Computed values

compound	space group	case	theory	remark	result
rhombohedral lutetium yttrium aluminum oxide (Lu2YAlO6)	R-3, #148	on the lattice of La2YAlO6	DFT (r2SCAN)	-	mean distance to the nearest neighbour 2.061 Å; mean distance from the Lu site to its 6 nearest neighbours 2.292 Å
rhombohedral cadmium tin arsenide (CdSn2As2)	R-3m, #166	+3% shear strain between [11-20] and [1-100]	DFT (r2SCAN)	-	mean distance to the nearest neighbour 2.780 Å; shortest distance from Sn to its first shell of neighbours 2.758 Å; longest distance from Sn to its first shell of neighbours 2.763 Å
hexagonal platinum germanide (Pt2Ge)	P-62m, #189	on the lattice of Ni2Ge	DFT (r2SCAN)	-	mean distance to the nearest neighbour 2.366 Å; mean distance from the Pt site to its first shell of neighbours 2.605 Å
BaRuAs	P4/nmm	on the lattice of BaRuP	DFT (r2SCAN)	-	mean distance to the nearest neighbour 2.713 Å; mean distance from the As site to its 4 nearest neighbours 2.416 Å
zinc-blende CdSe	-	+2% biaxial strain in the (110) plane, other dimensions held	DFT (r2SCAN)	-	mean distance to the nearest neighbour 2.690 Å; shortest distance from Se to its first shell of neighbours 2.690 Å; longest distance from Se to its first shell of neighbours 2.698 Å
InGa4P5	Imm2	on the lattice of InGa4As5	DFT (r2SCAN)	-	mean distance to the nearest neighbour 2.466 Å; mean distance from the P site to its 4 nearest neighbours 2.493 Å
orthorhombic strontium zirconium fluoride (SrZrF6)	Cmme, #67	on the lattice of BaZrF6	DFT (r2SCAN)	-	mean distance to the nearest neighbour 2.168 Å; mean distance from the Sr site to its 10 nearest neighbours 2.748 Å
rhombohedral HgMg3S2Se2	R3m, #160	on the lattice of Cd3HgS2Se2	DFT (r2SCAN)	-	mean distance to the nearest neighbour 2.579 Å; mean distance from the Mg site to its 4 nearest neighbours 2.601 Å
coesite (O2Si)	-	+2.4% biaxial strain in the (100) plane, other dimensions held	DFT (r2SCAN)	-	mean distance to the nearest neighbour 1.624 Å; shortest distance from Si to its first shell of neighbours 1.622 Å; longest distance from Si to its first shell of neighbours 1.632 Å
tetragonal W-Nb compound W5Nb3	P-4m2, #115	on the lattice of W5Mo3	DFT (r2SCAN)	-	mean distance to the nearest neighbour 2.591 Å; mean distance from the Nb site to its first shell of neighbours 2.861 Å
orthorhombic B4Ca2NOZn4	Cmmm, #65	on the lattice of Ca2Co4B4ON	DFT (r2SCAN)	-	mean distance to the nearest neighbour 1.794 Å; mean distance from the Zn site to its 4 nearest neighbours 2.099 Å
tetragonal barium gold magnesium silicide (BaAuMg2Si)	I4mm, #107	on the lattice of BaAuIn2Si	DFT (r2SCAN)	-	mean distance to the nearest neighbour 2.867 Å; mean distance from the Mg site to its 4 nearest neighbours 2.831 Å
Ti3Cu	Fm-3m	on the lattice of Ti3Ir	DFT (r2SCAN)	doubtful: the cells may be in different spin or electronic states, so their differences needn't come from the stated change	mean distance to the nearest neighbour 2.712 Å; mean distance from the Cu site to its 8 nearest neighbours 2.712 Å
tetragonal lanthanum cobalt germanide (LaCo2Ge2)	I4/mmm, #139	on the lattice of LaAu2Ge2	DFT-PBEsol	-	mean distance to the nearest neighbour 2.627 Å; mean distance from the Co site to its 4 nearest neighbours 2.428 Å
orthorhombic Ba-Sr-Na compound Ba2SrNa	Cmmm, #65	on the lattice of Ba2SrCa	DFT (r2SCAN)	-	mean distance to the nearest neighbour 4.071 Å; mean distance from the Na site to its 14 nearest neighbours 4.381 Å
trigonal Ni-In compound Ni2In3	P-3m1, #164	+2% biaxial strain in the (11-20) plane, other dimensions held	DFT (r2SCAN)	-	mean distance to the nearest neighbour 2.661 Å; shortest distance from In to its first shell of neighbours 2.656 Å; longest distance from In to its first shell of neighbours 3.213 Å
trigonal Ge2Si3Sn	P3m1, #156	-2.4% uniaxial strain along [0001], other dimensions held	hybrid DFT (HSE06)	-	mean distance to the nearest neighbour 2.400 Å; shortest distance from Si to its first shell of neighbours 2.349 Å; longest distance from Si to its first shell of neighbours 2.552 Å
tetragonal Pd-Au-Al compound Pd2AuAl3	P4/mmm, #123	on the lattice of Pd2NiAl3	DFT (r2SCAN)	-	mean distance to the nearest neighbour 2.572 Å; mean distance from the Au site to its 8 nearest neighbours 2.654 Å
In2NAs	P3m1	+3% biaxial strain in the (10-10) plane, other dimensions held	DFT (r2SCAN)	-	mean distance to the nearest neighbour 2.327 Å; shortest distance from In to its first shell of neighbours 2.201 Å; longest distance from In to its first shell of neighbours 2.372 Å
trigonal mercury oxide (HgO)	P3221, #154	+4.5% biaxial strain in the (11-20) plane, other dimensions held	r2SCAN+D3(BJ)	doubtful	mean distance to the nearest neighbour 2.024 Å; shortest distance from Hg to its first shell of neighbours 2.023 Å; longest distance from Hg to its first shell of neighbours 2.024 Å
tetragonal zinc beryllium selenide (ZnBeSe2)	I-42d, #122	+1.5% shear strain between [110] and [001]	DFT (r2SCAN)	-	mean distance to the nearest neighbour 2.291 Å; shortest distance from Zn to its first shell of neighbours 2.439 Å; longest distance from Zn to its first shell of neighbours 2.450 Å
rhombohedral indium gallium phosphide (InGaP2)	R3m, #160	on the lattice of InGaAs2	DFT (r2SCAN)	-	mean distance to the nearest neighbour 2.506 Å; mean distance from the P site to its 4 nearest neighbours 2.554 Å
BaPdZn2Si	I4mm	+3% shear strain between [110] and [001]	DFT (r2SCAN)	-	mean distance to the nearest neighbour 2.680 Å; shortest distance from Zn to its first shell of neighbours 2.543 Å; longest distance from Zn to its first shell of neighbours 2.681 Å
monoclinic Pb3S2Se4Sn3	C2, #5	+1% biaxial strain in the (010) plane, other dimensions held	DFT (r2SCAN)	-	mean distance to the nearest neighbour 2.864 Å; shortest distance from S to its first shell of neighbours 2.726 Å; longest distance from S to its first shell of neighbours 3.279 Å